ThBaCs2S4 (space group P2/m), neutral Ba vacancy (VBa), 32 atoms per supercell, pure elements as reference / PET-OMat-S+D3(BJ) (machine-learned potential) / formation energy 7.31 eV
SnZnMg (space group Cmc21), Li-on-Zn substitution (LiZn), 1 out of 8 / DFT (PBEsol) / substitution energy -0.44 eV